compound & symmetry & method & result \\
\hline
Tl$_2$NpI$_2$Br$_4$ & C2/m & r²SCAN+rVV10 & volume per atom 36.6 Å^3/atom \\
Mg$_4$VPt$_5$ & P4/mmm & DFT-r2SCAN & N(E$_F$) including spin-orbit coupling 0.34 per eV per atom; cohesive energy with SOC 4.52 eV/atom \\
Sr$_2$La$_4$Sn$_3$O$_2$ & I4/mmm & DFT-r2SCAN & CIELAB lightness L* 70; a* coordinate in CIELAB color space -4; CIELAB b* -3; CIELAB chroma 5 \\
TiCoIr$_2$ & P4/mmm & DFT-r2SCAN & volume per atom 13.5 Å^3/atom \\
C$_{12}$H$_{20}$Cl$_2$CuN$_4$O$_{12}$ & P$\bar{1}$ & r²SCAN+rVV10 shifted to the HSE06 gap & direct absorption onset at α = 1 μm⁻¹ 4.59 eV; calculated energy difference ΔE (absorption onset minus band gap) 0.99 eV; direct absorption onset at α = 10 μm⁻¹ 5.19 eV; coefficient of direct absorption for 589 nm light 0.00 per μm; limiting efficiency of a 0.5-micrometre-thick solar cell based on the direct absorption spectrum 0.0 % \\
Ba$_2$CeO$_4$ & I4/mmm & DFT-r2SCAN & m* of holes parallel to the (001) plane 8.9 m_0; m*$_h$,∥c 4.1 m_0 \\
Cs$_2$KLuAs$_2$ & Ibam & r²SCAN+rVV10 & closest Lu–As contact distance 2.78 Å; closest K–As contact distance 3.30 Å; closest Cs–As contact distance 3.64 Å \\
BaSr5Te6 & C2/m & r²SCAN+rVV10 & average Bader charge of Ba 1.39 e; average Bader charge of Sr 1.49 e; average Bader charge of Te -1.47 e \\
YSnOSe$_2$ & P4/nmm & r²SCAN+rVV10 & T$_{lum}$ (film thickness 10 nm) 77 %; width of the photon-energy range with hyperbolic dispersion 1.23 eV; average interband ε₂ between 800 and 2500 nm 0.33 \\
Zr$_2$Ni$_3$Ir$_3$ & Pmmm & DFT-r2SCAN & E$_{form}$ -0.61 eV/atom \\
monoclinic TiRhCa$_{2}$O$_{6}$ & P2$_{1}$/c, #14 & DFT-r2SCAN & Rh 4d orbital occupancy per atom 6.9; barycentre of the filled part of the Rh 4d band referenced to the Fermi energy -3.54 eV; Ti 3d orbital occupancy per atom 2.0; barycentre of the filled part of the Ti 3d band referenced to the Fermi energy -4.22 eV; O 2p orbital occupancy per atom 5.0; barycentre of the filled part of the O 2p band referenced to the Fermi energy -3.41 eV \\
Cs2H4TeO6 & C2/c & r²SCAN+rVV10 & closest H–O contact distance 1.00 Å; closest Te–O contact distance 1.87 Å; closest Cs–O contact distance 3.00 Å \\
Rb$_2$Bi(ClO$_4$)$_5$ & P$\bar{1}$ & DFT-r2SCAN & n-type DOS effective mass 13 m_0; conduction-band effective DOS at room temperature 1.2e+21 cm⁻³; splitting between the lowest and second-lowest conduction bands 0.00 eV; density of states effective mass of holes 23 m_0; valence-band effective DOS at room temperature 2.8e+21 cm⁻³; energy separation between the two highest valence bands 0.03 eV \\
LaMg$_4$Sn$_2$ & P4$_2$/mnm & DFT-r2SCAN & mean La Bader volume 26.9 Å^3; mean Mg Bader volume 10.1 Å^3; mean Sn Bader volume 52.1 Å^3 \\
ordered Cu$_2$In$_{0.5}$Ga$_{0.5}$ & C2/m & DFT-r2SCAN & volume per atom 14.3 Å^3/atom \\
YAgS2 & P-421m & DFT-HSE06 & calculated E$_{gap}$ 2.23 eV \\